Simulation summary

GaYSe$_3$ [#156] / HSE06@PBE / computed electronic band gap: 1.08 eV